* 15R-SZn, sulfur on the zinc site, site 3a at 0 0 0: DD-RSH-CAM (2+/+) thermodynamic transition level above the valence band edge 0.43 eV, (2+/+) thermodynamic transition level below the conduction band edge 3.70 eV, (+/0) thermodynamic transition level above the valence band edge 1.12 eV, (+/0) thermodynamic transition level below the conduction band edge 3.02 eV, (0/-) thermodynamic transition level above the valence band edge 2.63 eV, (0/-) thermodynamic transition level below the conduction band edge 1.50 eV
* BBa3O3P (space group P63/mmc, hexagonal), barium vacancy, site 4f at 1/3 2/3 0.6: DD-RSH-CAM (-/2-) thermodynamic transition level above the valence band edge 0.60 eV, (-/2-) thermodynamic transition level below the conduction band edge 2.28 eV
* Ti2FePtSb2 (space group I-42d), Pt vacancy: r2SCAN with HSE06 band edges (remark: further charges may be stable) (0/2-) thermodynamic transition level above the valence band edge 1.23 eV, (0/2-) thermodynamic transition level below the conduction band edge 0.37 eV
* B6CaO18Sr6Zr (space group R-3, rhombohedral), hydrogen at an interstitial site: HSE06 hybrid DFT (+/-) thermodynamic transition level above the valence band edge 3.78 eV, (+/-) thermodynamic transition level below the conduction band edge 2.30 eV
* BaB2Se4 (space group Cc), N on Se's site, site 4a at 0.31 0.05 0.79: HSE06 hybrid DFT (remark: further charges may be stable) (+/0) thermodynamic transition level above the valence band edge 0.23 eV, (+/0) thermodynamic transition level below the conduction band edge 2.69 eV, (0/-) thermodynamic transition level above the valence band edge 0.78 eV, (0/-) thermodynamic transition level below the conduction band edge 2.15 eV
* Al4Ba3O9 (space group P-1, triclinic), native oxygen interstitial: DD-RSH-CAM (remark: further charges may be stable) (0/2-) thermodynamic transition level above the valence band edge 4.21 eV, (0/2-) thermodynamic transition level below the conduction band edge 3.26 eV
* Al2CS (space group I-42d, tetragonal), carbon on the sulfur site: r2SCAN with HSE06 band edges (remark: further charges may be stable) (-/2-) thermodynamic transition level above the valence band edge 1.61 eV, (-/2-) thermodynamic transition level below the conduction band edge 0.92 eV
* monoclinic AlNbO4, chlorine substituting for oxygen, site 4i at 0.14 0 0.03: HSE06 hybrid DFT (+/0) thermodynamic transition level above the valence band edge 3.96 eV, (+/0) thermodynamic transition level below the conduction band edge 1.16 eV
* PdSeO3 (space group C2/m), O vacancy, site 8j at 0.22 0.31 0.71: DD-RSH-CAM (remark: further charges may be stable) (+/0) thermodynamic transition level above the valence band edge 0.39 eV, (+/0) thermodynamic transition level below the conduction band edge 3.35 eV
* Ca2B6O11 (space group P21/c), Li on Ca's site, site 4e at 0.42 0.16 0.64: r2SCAN with HSE06 band edges (remark: further charges may be stable) (0/-) thermodynamic transition level above the valence band edge 1.73 eV, (0/-) thermodynamic transition level below the conduction band edge 5.79 eV
* YAG (Y3Al5O12) (space group Ia-3d), Mg on Al's site, site 16a at 0 0 0: r2SCAN with HSE06 band edges (0/-) thermodynamic transition level above the valence band edge 1.17 eV, (0/-) thermodynamic transition level below the conduction band edge 5.09 eV
* O2Zr (space group Pca21, orthorhombic), carbon substituting for oxygen, site 4a at 0.13 0.43 0.36: DD-RSH-CAM (remark: further charges may be stable) (4+/3+) thermodynamic transition level above the valence band edge 3.20 eV, (4+/3+) thermodynamic transition level below the conduction band edge 3.24 eV, (3+/2+) thermodynamic transition level above the valence band edge 3.47 eV, (3+/2+) thermodynamic transition level below the conduction band edge 2.97 eV, (2+/0) thermodynamic transition level above the valence band edge 3.66 eV, (2+/0) thermodynamic transition level below the conduction band edge 2.78 eV
* BaO10Sc2Si3 (space group P21/m, monoclinic), lanthanum substituting for barium: HSE06 hybrid DFT (+/0) thermodynamic transition level above the valence band edge 5.73 eV, (+/0) thermodynamic transition level below the conduction band edge 1.11 eV, (0/-) thermodynamic transition level above the valence band edge 6.07 eV, (0/-) thermodynamic transition level below the conduction band edge 0.77 eV
* Ba3Si2B6O16 (space group P-1), Tm on Ba's site, site 1a at 0 0 0: HSE06 hybrid DFT (remark: further charges may be stable; 4f levels left out) (+/-) thermodynamic transition level above the valence band edge 6.01 eV, (+/-) thermodynamic transition level below the conduction band edge 1.36 eV, (-/3-) thermodynamic transition level above the valence band edge 6.60 eV, (-/3-) thermodynamic transition level below the conduction band edge 0.77 eV
* Ca5P8 (space group C2/m, monoclinic), phosphorus vacancy, site 4i at 0.45 0 0.34: HSE06 hybrid DFT (+/0) thermodynamic transition level above the valence band edge 1.85 eV, (+/0) thermodynamic transition level below the conduction band edge 0.03 eV
* AsCa3N (space group Pnma, orthorhombic), europium substituting for calcium, site 4c at 0.01 0.25 0.04: HSE06 hybrid DFT (remark: further charges may be stable) (+/0) thermodynamic transition level above the valence band edge 0.75 eV, (+/0) thermodynamic transition level below the conduction band edge 0.96 eV
* AgAs2Ga3Se2 (space group P-4m2, tetragonal), neodymium substituting for silver: r2SCAN with HSE06 band edges (remark: further charges may be stable; 4f levels left out) (2+/+) thermodynamic transition level above the valence band edge 0.91 eV, (2+/+) thermodynamic transition level below the conduction band edge 0.04 eV, (+/0) thermodynamic transition level above the valence band edge 0.93 eV, (+/0) thermodynamic transition level below the conduction band edge 0.01 eV
* bixbyite In2O3, indium vacancy complexed with hydrogen at an interstitial site: r2SCAN meta-GGA (remark: the host may rearrange around v_In–H_i(+2); the host may rearrange around v_In–H_i(+1)) (2+/+) thermodynamic transition level above the valence band edge -0.06 eV
* CuAlSeS (space group I212121), F on S's site: r2SCAN with HSE06 band edges (+/-) thermodynamic transition level above the valence band edge 1.94 eV, (+/-) thermodynamic transition level below the conduction band edge 0.69 eV
* O20Sn9Ti (space group C2/m, monoclinic), nitrogen substituting for oxygen, site 4i at 0.06 0 0.25: HSE06 hybrid DFT (remark: further charges may be stable) (0/-) thermodynamic transition level above the valence band edge 2.08 eV, (0/-) thermodynamic transition level below the conduction band edge 1.19 eV
* rhombohedral BaO3Ti, titanium vacancy: r2SCAN with HSE06 band edges (2+/+) thermodynamic transition level above the valence band edge 0.29 eV, (2+/+) thermodynamic transition level below the conduction band edge 3.67 eV
* 4H-CSi (space group P63mc, hexagonal), strontium substituting for silicon, site 2a at 0 0 0: DD-RSH-CAM (2+/+) thermodynamic transition level above the valence band edge 0.55 eV, (2+/+) thermodynamic transition level below the conduction band edge 2.81 eV, (+/0) thermodynamic transition level above the valence band edge 1.01 eV, (+/0) thermodynamic transition level below the conduction band edge 2.35 eV, (0/-) thermodynamic transition level above the valence band edge 1.41 eV, (0/-) thermodynamic transition level below the conduction band edge 1.95 eV
* beta-CN2Sr, yttrium substituting for strontium: r2SCAN with HSE06 band edges (+/-) thermodynamic transition level above the valence band edge 4.13 eV, (+/-) thermodynamic transition level below the conduction band edge 0.25 eV
* ordered Ba0.25Sr0.75F2 (space group Pm-3m, cubic), barium vacancy: HSE06 hybrid DFT (remark: further charges may be stable) (-/2-) thermodynamic transition level above the valence band edge 1.35 eV, (-/2-) thermodynamic transition level below the conduction band edge 7.28 eV